At the r2SCAN level, MnPd3Al4 [P4/mmm] shows a mean density of states in a window of roughly ±0.2 eV centred on E_F of 0.363 states/eV per atom, a DOS spin polarization near E_F of -13.53 % and a maximum atom-resolved spin moment of 3.380 μB.

According to r2SCAN, a (100)-oriented surface of Zn7Al [I4/mmm] (7.7 Å thin film) has a mean density of states in a window of roughly ±0.2 eV centred on E_F of 0.372 states/eV per atom.

At the PBEsol level, the (010) surface of AlSb [Cm] (4.8 Å film) (remark: doubtful) shows a mean density of states in a window of roughly ±0.2 eV centred on E_F of 0.345 states/eV per atom.

At the PBEsol level, Rh2Ni [Pmmn] shows a mean density of states in a window of roughly ±0.2 eV centred on E_F of 1.602 states/eV per atom, a DOS spin polarization near E_F of -7.22 %, a G_Hill of 128.1 GPa, a polycrystalline Young's modulus (Hill) of 331.3 GPa, a maximum atom-resolved spin moment of 0.471 μB and a ν (Hill average) of 0.293.

According to HSE06, a (010) film of MoPt2Si2Ge (about 9 Å thick (on the ordered crystal's own axes), with Sn for the outermost Si) has a mean density of states in a window of roughly ±0.2 eV centred on E_F of 0.662 states/eV per atom.

According to WC, a (0001)-oriented surface of CuZnAs [P-3m1] (14.4 Å thin film) has a mean density of states in a window of roughly ±0.2 eV centred on E_F of 0.422 states/eV per atom.

According to r2SCAN, a (100)-oriented surface of WTi3Mo2C6 [C2/m] (13.7 Å thin film) has a mean density of states in a window of roughly ±0.2 eV centred on E_F of 0.374 states/eV per atom.

At the PBEsol level, a (100)-oriented surface of TiV2N [P4/nmm] (7.5 Å thin film) shows a mean density of states in a window of roughly ±0.2 eV centred on E_F of 0.992 states/eV per atom.

According to HSE06, a (110) film of RuPtP (about 8 Å thick, with Au for the outermost Pt) has a mean density of states in a window of roughly ±0.2 eV centred on E_F of 0.393 states/eV per atom.

According to LDA, a (10-10)-oriented surface of ordered W1.5Mo1.5Al [R32] (8.1 Å thin film) has a mean density of states in a window of roughly ±0.2 eV centred on E_F of 0.901 states/eV per atom.

According to r2SCAN, a (10-10)-oriented surface of MgZrSb2 [P-3m1] (10.6 Å thin film) has a mean density of states in a window of roughly ±0.2 eV centred on E_F of 0.300 states/eV per atom.

At the HISS+SOC level, a (101)-oriented surface of Pt4Ag [I4/m] (9.9 Å thin film) shows a mean density of states in a window of roughly ±0.2 eV centred on E_F of 0.639 states/eV per atom.

At the HISS level, a film, in (100) orientation, of BaZnAl3 (thickness of about 13 Å, with substitution of the outermost Zn by Cd) (remark: doubtful) shows a mean density of states in a window of roughly ±0.2 eV centred on E_F of 0.357 states/eV per atom.

According to MGGAC, Zr6InC [R-3] has a mean density of states in a window of roughly ±0.2 eV centred on E_F of 0.801 states/eV per atom.

According to PBEsol, a (010)-oriented surface of Ba2Ir2BGe2 [C2/m] (10.7 Å thin film) has a mean density of states in a window of roughly ±0.2 eV centred on E_F of 0.486 states/eV per atom.

At the HSE06 level, a (110)-oriented surface of CaY8 [I4/mmm] (15.0 Å thin film) shows a mean density of states in a window of roughly ±0.2 eV centred on E_F of 1.700 states/eV per atom.

At the HISS level, a (010)-oriented surface of Ba3Ag4Sn2 [C2/m] (7.2 Å thin film) shows a mean density of states in a window of roughly ±0.2 eV centred on E_F of 0.489 states/eV per atom.

At the r2SCAN+rVV10 level, the (311) surface of Cr [Im-3m] (6.4 Å film) shows a mean density of states in a window of roughly ±0.2 eV centred on E_F of 1.007 states/eV per atom.

At the r2SCAN level, a (10-10)-oriented surface of Y2SnN [P63/mmc] (15.1 Å thin film) shows a mean density of states in a window of roughly ±0.2 eV centred on E_F of 0.441 states/eV per atom.

According to PBEsol, a film, in (100) orientation, of Pd4Au4Ag (~8 Å thick, indexed on the ordered crystal's axes) has a mean density of states in a window of roughly ±0.2 eV centred on E_F of 0.924 states/eV per atom.

At the r2SCAN level, a (11-20)-oriented surface of BaSr2Mg2In2 [R-3m] (10.4 Å thin film) shows a mean density of states in a window of roughly ±0.2 eV centred on E_F of 0.588 states/eV per atom.

According to N12, a film, in (110) orientation, of Au5CuBi4 (approximately 12 Å thick) has a mean density of states in a window of roughly ±0.2 eV centred on E_F of 0.502 states/eV per atom.

According to r2SCAN, a (001)-oriented surface of ScFe4P2 [P42/mnm] (8.8 Å thin film) has a mean density of states in a window of roughly ±0.2 eV centred on E_F of 0.687 states/eV per atom, a DOS spin polarization near E_F of -37.92 % and a maximum atom-resolved spin moment of 2.651 μB.

At the PBEsol level, a (110)-oriented surface of half-Heusler TmNiSb (6.6 Å thin film) shows a mean density of states in a window of roughly ±0.2 eV centred on E_F of 3.566 states/eV per atom, a DOS spin polarization near E_F of -78.32 % and a maximum atom-resolved spin moment of 1.503 μB.

At the r2SCAN level, the (111) surface of Ti2Co6B [Fm-3m] (12.5 Å film) (remark: doubtful) shows a mean density of states in a window of roughly ±0.2 eV centred on E_F of 0.446 states/eV per atom, a DOS spin polarization near E_F of -55.44 % and a maximum atom-resolved spin moment of 1.303 μB.

According to r2SCAN+SOC, the (001) surface of UMoC2 [Pnma] (16.5 Å film) has a mean density of states in a window of roughly ±0.2 eV centred on E_F of 1.103 states/eV per atom.

According to r2SCAN, the (100) surface of Mg4RhNi [I422] (6.2 Å film) (remark: doubtful) has a mean density of states in a window of roughly ±0.2 eV centred on E_F of 0.487 states/eV per atom.

At the r2SCAN level, a (11-20)-oriented surface of TiIrPt [P63/mmc] (8.7 Å thin film) shows a mean density of states in a window of roughly ±0.2 eV centred on E_F of 0.618 states/eV per atom.

At the r2SCAN level, a (100)-oriented surface of Ta2WB2 [P4/mbm] (12.1 Å thin film) shows a mean density of states in a window of roughly ±0.2 eV centred on E_F of 0.427 states/eV per atom.

At the SOGGA level, a (100)-oriented surface of Pd4Cu5 [I4/mmm] (8.0 Å thin film) shows a mean density of states in a window of roughly ±0.2 eV centred on E_F of 0.712 states/eV per atom.

At the r2SCAN level, TmSb [Fm-3m] shows a mean density of states in a window of roughly ±0.2 eV centred on E_F of 3.413 states/eV per atom, an average band velocity magnitude at E_F of 0.998 10⁵ m/s, a DOS spin polarization near E_F of -87.82 % and a maximum atom-resolved spin moment of 1.555 μB.

According to BLYP, a (100)-oriented surface of La5Ir2Zn5 [C2/m] (5.7 Å thin film) has a mean density of states in a window of roughly ±0.2 eV centred on E_F of 0.763 states/eV per atom.